| compound | system | theory | shortest Mo-Ru distance from the solute [Å] | Bader charge of the Mo solute [e] | Hirshfeld magnetic moment of the Mo solute [μB] | Voronoi volume of the Mo solute [Å³] |
|---|---|---|---|---|---|---|
| Mo at the (11-21)[1-100] symmetric tilt grain boundary of hcp Ru | lowest-energy site, one solute atom per 0.84 nm² | DFT (r2SCAN) | 2.57 | 0.85 | 0.00 | 13.9 |